Calculated properties

[r2SCAN meta-GGA] CsIO3 (Pmn21): cesium phonon band centre = 62 cm⁻¹, iodine phonon band centre = 188 cm⁻¹, oxygen phonon band centre = 372 cm⁻¹
[r2SCAN meta-GGA] AgInGeS4 (#82): static dielectric constant κ = 9.2